We ran DFT (r2SCAN) on tetragonal Ca15CuS16 in I4/mmm and found that its formation energy from the elements is -2.27 eV/atom.
We ran r2SCAN+rVV10 on tetragonal Ce2AsSe in P4/mmm and found that its formation energy from the elements is -1.97 eV/atom.